Simulation summary

formula & case & functional & remark & C_Q(¹⁷O) [MHz] \\
\hline
amorphous phase of InGaZnO$_{4}$ (3 K/ps quench) & O atom (bonded to 1 Ga and 2 Zn; 2.78 Å from the defect) at interstitial H (charge -1; as H on metal; nearest metals Zn at 1.7 Å, In at 2.0 Å, Ga at 2.4 Å, Zn at 3.0 Å and Ga at 3.1 Å) & HSE06 on r2SCAN geometries & such values missed their lab check; a learned potential made the glass; usually not the lowest form at this charge & 3.64 \\